Task: estimate the HSE06 ΔSCF on r2SCAN geometries result for an In atom (with a share of the trapped electrons; neighbours O at 2.07, 2.17, 2.21 and 2.59 Å; nearest metal In at 2.76 Å; 4.67 Å from the defect) at interstitial H (charge -1; as a hydroxyl; nearest metals Ga at 2.5 Å, In at 2.5 Å, In at 2.9 Å, In at 2.9 Å and Ga at 2.9 Å) in indium gallium oxide (amorphous, 2 In per 1 Ga) (remark: not checked against measurements; a learned potential made the glass; metals trap two of the electrons, and in HSE06 such forms are almost never as stable as charge +1; includes a lasting rearrangement of the glass; without the cell's charged background, about 0.2 eV higher per unit of positive charge).
Answer: core-level In 3d binding-energy shift (relative to its element's mean in the defect-free film) -0.42 eV

Q: What does LAK ΔSCF on r2SCAN geometries give for an In atom (with a share of the trapped electrons; neighbours O at 2.09, 2.13, 2.27 and 2.29 Å; nearest metal In at 2.82 Å; 2.5 Å from the defect) at interstitial H (charge -1; as a hydroxyl; nearest metals In at 2.5 Å, In at 2.6 Å, In at 2.8 Å, In at 2.9 Å and In at 3.3 Å) in amorphous In<sub>2</sub>O<sub>3</sub> (a-In<sub>2</sub>O<sub>3</sub>) (remark: not checked against measurements; a learned potential made the glass; it may ionize in a larger cell; metals trap two of the electrons, and in HSE06 such forms are almost never as stable as charge +1; without the cell's charged background, about 0.2 eV higher per unit of positive charge)?
A: The core-level In 3d binding-energy shift (relative to its element's mean in the defect-free film) is -0.27 eV.

Q: What does r2SCAN ΔSCF give for an In atom (neighbours O at 2.04, 2.20, 2.21, 2.35 and 2.43 Å; H at 1.89 Å; nearest metal Zn at 3.18 Å; 1.89 Å from the defect) at an O vacancy with one H 3.7 Å away (charge +1; as H on metal; the missing O was bonded to 3 In and 1 Zn; the metals nearest to the vacant site are Zn at 1.6 Å, In at 2.1 Å, In at 2.6 Å, Zn at 3.0 Å and In at 3.0 Å) in amorphous mixed oxide of indium, gallium and zinc in the atomic proportions 5:1:3 (remark: not checked against measurements; a learned potential made the glass; without the cell's charged background, about 0.2 eV higher per unit of positive charge)?
A: The core-level In 3d binding-energy shift (relative to its element's mean in the defect-free film) is 0.15 eV.

Q: What does r2SCAN ΔSCF give for an In atom (with a share of the trapped electrons; neighbours O at 2.03, 2.17 and 2.18 Å; nearest metal In at 3.10 Å; 1.5 Å from the defect) at an O vacancy (charge 0; the missing O was bonded to 4 In; nearest metals In at 1.5 Å, In at 2.2 Å, In at 2.2 Å, In at 2.5 Å and In at 3.7 Å) in indium gallium oxide (amorphous, 3 In per 1 Ga) (remark: not checked against measurements; a learned potential made the glass)?
A: The core-level In 3d binding-energy shift (relative to its element's mean in the defect-free film) is 0.01 eV.

Q: What does r2SCAN ΔSCF give for an In atom (neighbours O at 2.06, 2.10, 2.11, 2.15 and 2.22 Å; nearest metal In at 3.14 Å; 2.58 Å from the defect) at interstitial H (charge +1; as a hydroxyl; nearest metals In at 2.6 Å, In at 2.6 Å, In at 2.6 Å, In at 2.8 Å and In at 3.4 Å) in amorphous In-Zn oxide (In:Zn = 5:1) (remark: not checked against measurements; a learned potential made the glass; without the cell's charged background, about 0.2 eV higher per unit of positive charge)?
A: The core-level In 3d binding-energy shift (relative to its element's mean in the defect-free film) is -0.10 eV.

Task: estimate the HSE06 ΔSCF on r2SCAN geometries result for an In atom (with a share of the trapped electrons; neighbours O at 2.19, 2.32, 2.33 and 2.62 Å; nearest metal In at 2.94 Å; 1.34 Å from the defect) at an O vacancy (charge 0; the missing O was bonded to 2 In and 1 Ga; nearest metals In at 1.3 Å, In at 1.9 Å, Ga at 2.6 Å, Zn at 3.1 Å and In at 3.9 Å) in amorphous mixed oxide of indium, gallium and zinc in the atomic proportions 4:1:1 (remark: not checked against measurements; a learned potential made the glass).
Answer: core-level In 3d binding-energy shift (relative to its element's mean in the defect-free film) 0.04 eV

Task: estimate the LAK ΔSCF on r2SCAN geometries result for an In atom (neighbours O at 2.14, 2.14, 2.15, 2.18 and 2.22 Å; nearest metal Ga at 3.03 Å; 2.02 Å from the defect) at an O vacancy (charge +2; the missing O was bonded to 3 In; nearest metals In at 2.0 Å, In at 2.3 Å, In at 2.4 Å, Ga at 3.1 Å and Ga at 3.4 Å) in amorphous mixed oxide of indium, gallium and zinc in the atomic proportions 3:2:1 (remark: not checked against measurements; a learned potential made the glass; without the cell's charged background, about 0.2 eV higher per unit of positive charge).
Answer: core-level In 3d binding-energy shift (relative to its element's mean in the defect-free film) 0.79 eV

Q: What does HSE06 ΔSCF give for an In atom (bonded to 6 O at 2.13 to 2.31 Å; bonded to the added O; 0.7 Å into the amorphous InGaZn4O7 from the interface) at interstitial O (charge 0; 1.4 Å into the amorphous Al2O3 from the interface) in a stack of amorphous Al<sub>2</sub>O<sub>3</sub> film on amorphous InGaZn<sub>4</sub>O<sub>7</sub> (remark: atoms' shifts narrowly missed their lab check; one small model of the interface; includes a wider rearrangement of the stack; atoms move off their sites)?
A: The core-level In 3d binding-energy shift (relative to the same atom without the defect) is -0.03 eV.

Q: What does HSE06 ΔSCF on r2SCAN geometries give for the nearest metal to an H on metal at an O vacancy holding one H (charge -1; with two electrons trapped on metals) in amorphous mixed oxide of indium, gallium and zinc in the atomic proportions 4:2:3 (remark: not checked against measurements; a learned potential made the glass; without the cell's charged background, about 0.2 eV higher per unit of positive charge; most sites may ionize in a larger cell; some sites include a lasting rearrangement of the glass; most sites are probably less stable than at charge +1)?
A: The core-level In 3d binding-energy shift (relative to its element's mean in the defect-free film, mean over 6 sites where that is In) is 0.13 eV, the core-level In 3d binding-energy shift (relative to its element's mean in the defect-free film, lowest of 6 sites where that is In) is -0.32 eV and the core-level In 3d binding-energy shift (relative to its element's mean in the defect-free film, highest of 6 sites where that is In) is 0.56 eV.

Task: estimate the r2SCAN ΔSCF result for a metal with a share of the trapped electrons at an O vacancy holding one H (charge -1; with two electrons trapped on metals) in low-density amorphous InGaZnO<sub>4</sub> (4.75 g/cm³) (remark: not checked against measurements; a learned potential made the glass; without the cell's charged background, about 0.2 eV higher per unit of positive charge; most sites may ionize in a larger cell; some sites aren't minima in HSE06; some sites include a lasting rearrangement of the glass; most sites are probably less stable than at charge +1).
Answer: core-level In 3d binding-energy shift (relative to its element's mean in the defect-free film, mean over the 3 sites where it's bonded to 5 O) -0.44 eV